| compound | symmetry | method | average volume per atom [A^3/atom] |
|---|---|---|---|
| VHf2WC4 | Pmmm | DFT-r2SCAN | 11.0 |
| BaNiSn3 | I4mm | PET-OMat-S (machine-learned potential) | 26.2 |